Q: What does DFT-HSE06 give for V_O with NH added, near the amorphous SiO₂/amorphous InGaZnO₄ interface (a-InGaZnO₄ side of interface 2, d = 1.2 Å) (remark: one site in one model; shallow levels aren't counted; the passivant doesn't stay bonded at the defect)?
A: The stable charge with the Fermi level at the VBM of amorphous InGaZnO4 is 2 e and the stable charge with the Fermi level at the CBM of amorphous InGaZnO4 is 0.00 e.

Task: estimate the DFT-HSE06 result for O vacancy decorated with 2 H atoms near the amorphous Al₂O₃/amorphous InGaZnO₄ interface (a-InGaZnO₄ side of interface 2, d = 6.6 Å) (remark: one site in one model; shallow levels aren't counted; the passivant doesn't stay bonded at the defect; a nearby site is lower; a lower state of another sort isn't counted; includes a wider rearrangement of the stack).
Answer: stable charge with the Fermi level at the VBM of amorphous InGaZnO4 4 e and stable charge with the Fermi level at the CBM of amorphous InGaZnO4 2 e